When K2Mg3H8 [Cmmm, no. 65] is calculated with r2SCAN, the mean ΔE for complete H2 loss is 1.10 eV per molecule and the theoretical weight loss on complete H2 release is 5.07 %.